Simulation summary

With MS-PBEl, we obtain for tetragonal LaAg2AlPb (I4mm, tetragonal) (periodic 3/3 multilayer) a DOS within ~0.4 eV of E_F of 0.457 states/eV per atom.